{"formula": "SnSeS", "sg": "#12", "xc": "r2SCAN+rVV10", "effective electron mass in the b direction [m0]": 0.26, "effective electron mass at 20° to the c direction [m0]": 0.40, "me* at 20° from the (100) plane normal [m0]": 0.55}